Crystal	Case	Method	Remark	Log10 of the forward rate constant in s⁻¹ (200 °C)	Log10 of the forward rate constant in s⁻¹ (300 °C)	Log10 of the forward rate constant in s⁻¹ (400 °C)
the reaction Si2Cl6* → SiCl2SiCl3* + Cl* on Si-terminated NiSi2(111) precovered with 15.6 Si per nm²	1.15 nm² cell	harmonic transition-state theory on RPBE//rev-vdW-DF2	may be too fast, as any rise to the separated fragments isn't counted; the reactant is unbound in this method, so this means little	1.0	3.0	4.4